First-principles data

Calculations on Hf6CoNi3Si6 [Cm] with optB88-vdW (remark: doubtful: it includes the strain energy of another functional's geometry) yield an energy of mixing ΔE<sub>mix</sub> (reference states: Hf<sub>3</sub>Co<sub>2</sub>Si<sub>3</sub> and Hf<sub>3</sub>Ni<sub>2</sub>Si<sub>3</sub>, both in space group Cmcm) of 1.060 meV per atom.